Simulation summary

PBEsol predicts that diffusion of the Si vacancy along the coincidence interface of B20 CoSi(001) with TiN(001) (matched at 4:9 surface cells, rotated by 0°, TiN strained by -2.4% and -2.4%) (remark: the same calculation in r2SCAN missed its lab check; an idealized interface; not relaxed in its magnetic state; the interface was relaxed in a higher electronic state) has a defect segregation energy, E$_{seg}$, from the CoSi bulk to the boundary (negative for attraction) of -1.44 eV.